DFT results

HSE06 ΔSCF on r2SCAN geometries gives a Zn atom (neighbours O at 1.93, 1.94 and 1.97 Å; H at 1.69 Å; nearest metal Zn at 2.79 Å; 1.69 Å from the defect) at an O vacancy holding one H (charge +1; as H on metal; the missing O was bonded to 1 In, 1 Ga and 1 Zn; nearest metals In at 1.7 Å, Ga at 2.1 Å, Zn at 2.2 Å, Zn at 2.8 Å and Ga at 3.0 Å) in amorphous InGaZnO4 (cooled at 3 K/ps) (remark: not checked against measurements; a learned potential made the glass; without the cell's charged background, about 0.2 eV higher per unit of positive charge) a core-level Zn 2p binding-energy shift (relative to its element's mean in the defect-free film) of 0.15 eV.